At the DFT (PBEsol) level, the band of the symmetric C-H stretch of CH3 bonded to Si (2 modes per cell) at the reacting site after the step O-H* + O-SiMe2(NMe2)* → (O)2SiMe2* + HNMe2 (earlier: SiMe2(NMe2)2 binds at O-H and loses NMe2 as HNMe2) on amorphous SiO₂ with 4.1 OH/nm² (cell area 1.5 nm²) (remark: not checked against measurements; one small patch, and a learned potential made the glass; the product may have lower forms) shows an infrared intensity (per cell, field normal to the surface) of 0.0 km/mol. According to DFT (PBEsol), the band of the umbrella of SiH3 bonded to Ge (one mode per cell) at the reacting site after the step SiH4(g) → SiH3* + H* (at neighbouring atoms of two dimers in one row (bare Ge and bare Ge)) on clean, 2×1-reconstructed (001) face of silicon (cell area 2.4 nm²) (remark: not checked against measurements; the product may have lower forms) has an infrared intensity (per cell, field normal to the surface) of 130 km/mol.